First-principles data

Fe15Co [Pm-3m, no. 221], neutral missing Fe atom (site 1 of 4), 32-atom cell / r²SCAN / density of states within about 0.4 eV of the Fermi level: 0.729 states/eV per atom / spin polarisation near the Fermi level: -43.52 % / net spin moment of the cell: 78.22 μB / largest spin moment on one atom: 2.721 μB
BaAu3Bi3 [P63/m, no. 176] / GGA-PBEsol / density of states within about 0.4 eV of the Fermi level: 0.383 states/eV per atom
Mn2CrGeS6 [R3, no. 146], neutral Li interstitial, 30-atom cell / GGA-PBEsol / density of states within about 0.4 eV of the Fermi level: 0.555 states/eV per atom / spin polarisation near the Fermi level: -60.60 % / net spin moment of the cell: 17.07 μB / largest spin moment on one atom: 2.384 μB
CrFe2AlB4 [Pmmm, no. 47], Ga atom occupying an Al lattice site, 1 in 4 / GGA-PBEsol / density of states within about 0.4 eV of the Fermi level: 0.499 states/eV per atom / spin polarisation near the Fermi level: -9.80 % / net spin moment of the cell: 9.88 μB / largest spin moment on one atom: 1.141 μB